Task: estimate the r2SCAN+rVV10 result for PtInTe4 (P2/m).
Answer: density 8.35 g/cm³, cohesive energy 3.48 eV/atom and states at Fermi level 0.319 per eV per atom

Q: What does r²SCAN give for the (001) surface of Ac3Os4Ge13 (I-4m2) (remark: perhaps lowered by a distortion)?
A: The surface energy is 0.91 J/m².

Q: What does r²SCAN give for YMg3N3(10-10) (P6_3/mmc)?
A: The surface energy is 1.41 J/m².

Task: estimate the r²SCAN result for Mn4Al5Bi (P4/nmm).
Answer: density 5.68 g/cm³, cohesive energy 3.55 eV/atom and states at Fermi level 0.346 per eV per atom